Compound & Symmetry & Case & Theory & Remark & Result \\
\hline
monoclinic BaSnS$_2$ & Pm & - & PBEsol & - & bulk elastic modulus 42 GPa \\
CaGa2S2Se2 & Cccm & on the lattice of SrGa2S2Se2 & HSE12 & - & lowest Γ-point phonon frequency excluding acoustic modes (imaginary reported as negative) 40.52 1/cm \\
tetragonal V$_3$Ta$_2$MoC$_6$ & P4mm & - & PBEsol & without LO-TO splitting & highest-frequency Γ mode without LO–TO splitting 749 1/cm \\
cubic ordered Hf$_{0.5}$Zr$_{0.5}$Mo$_2$ & F$\bar{4}$3m & - & HSE06 & - & lowest Γ-point phonon frequency excluding acoustic modes (imaginary reported as negative) 145.0 1/cm \\
rhombohedral RbBiSTe & R3m & - & r2SCAN & - & volume per atom 33.7 Å³/atom \\
cubic V$_2$MoCr & Fm$\bar{3}$m & uniaxial strain ∥ [110]: -0.75% & LDA & - & D(E) averaged from about 0.2 eV below to about 0.2 eV above E$_F$ 0.729 states/eV per atom; ⟨v$_F$⟩ 5.780 10⁵ m/s; E(ε) − E(0) 0.380 meV/atom; axial stress under uniaxial loading (tensile positive) -1.274 GPa \\
monoclinic NaLiAu$_2$Pb$_2$Te$_4$ & P2 & uniaxial strain ∥ [100]: -2% & HSE06 & - & calculated energy gap 1.28 eV \\
cubic Ti$_6$CuPd & Pm$\bar{3}$ & - & EAM (force field) & - & bulk elastic modulus 106 GPa \\
monoclinic Ni$_4$Au & C2/m & - & r2SCAN+rVV10 & - & magnetic moment 0.59 Bohr magnetons per atom \\
orthorhombic Cs$_2$Pb$_2$Cl$_5$Br & Amm2 & - & B3LYP & - & calculated energy gap 3.43 eV \\
TlLiCd3O4 & Cm & - & M06-HF & - & calculated energy gap 8.51 eV \\
Cd2LaS3 & P-3m1 & - & PBEsol & - & D(E) averaged from about 0.2 eV below to about 0.2 eV above E$_F$ 0.390 states/eV per atom; VRH shear modulus G 27.16 GPa; VRH Young's modulus 71.60 GPa; single-crystal elastic constant C11 93.47 GPa; single-crystal elastic constant C12 43.12 GPa; single-crystal elastic constant C13 52.08 GPa \\
monoclinic ScInAl$_2$N$_4$ & Cm & - & HSE12s & - & Debye temperature (elastic) 800.7 K \\
tetragonal ordered Zr$_2$Si$_{0.5}$Ge$_{0.5}$ & I422 & - & PBEsol & - & volume per atom 19.1 Å³/atom \\
Y4ZnSi3 & P4/mmm & - & PBEsol & without LO-TO splitting & highest-frequency Γ mode without LO–TO splitting 296 1/cm \\
trigonal Ba$_5$Sb$_4$O$_{15}$ & P$\bar{3}$m1 & - & PET-MAD-S 1.6+D3(BJ) (machine-learned potential) & - & volume per atom 14.3 Å³/atom \\